{"formula": "Mo2Ni3P", "sg": "R-3m", "case": "partner: Zn(0001), face: (0 0 1)", "xc": "r2SCAN+rVV10", "work of adhesion to Zn(0001) by r2SCAN+rVV10 [J/m²]": 4.16}
{"formula": "1L-ZrSeS/1L-HfSe2", "xc": "r2SCAN+rVV10", "binding energy [meV/Å²]": 13.6, "spacing [Å]": 3.36, "interface dipole [eV]": 0.0242}